First-principles data

[r²SCAN] Cd5Te4Se in P3m1, no. 156, (11-21) surface plane: surface energy = 0.28 J/m²
[r²SCAN] Ba3BiN in P63/mmc, (11-20) surface: surface energy = 0.57 J/m²
[r²SCAN+rVV10] Zr3Ge in P4_2/n, no. 86, (101) surface plane: surface energy = 2.03 J/m²
[r²SCAN] Zr5NiGe3 in P6_3/mcm, no. 193, (11-22) surface plane, spin polarisation off: surface energy = 1.69 J/m²
[r²SCAN+rVV10] SnXe7I8F56 in C2/m, no. 12, (110) surface plane (remark: perhaps lowered by a distortion): surface energy = 0.10 J/m²
[r²SCAN+D4] 1T-SiTe2, (01-13) surface plane: surface energy = 0.14 J/m²
[r²SCAN+U+rVV10] CaMoO3 in Pnma, (010) surface: surface energy = 1.50 J/m²
[r²SCAN] U3Co2Si7 in Cmmm, (131) surface: surface energy = 1.56 J/m²